Computed values

SevenNet-0 (machine-learned potential) gives monoclinic Cd2K2OSe2 (C2/m, #12) (under biaxial strain of +3% in the (010) plane, other dimensions fixed) (remark: without LO-TO splitting) a highest Γ-point phonon frequency of 453 cm⁻¹.
DFT-PBEsol gives rhombohedral AsCuSeSn (R3m, #160) (remark: without LO-TO splitting) a highest Γ-point phonon frequency of 240 cm⁻¹.
DFT-r2SCAN gives tetragonal CuGe2HfPd (I-4m2, #119) (remark: without LO-TO splitting) a highest Γ-point phonon frequency of 319 cm⁻¹.
DFT-r2SCAN gives InGaAs2 (P3m1) (remark: without LO-TO splitting) a highest Γ-point phonon frequency of 267 cm⁻¹.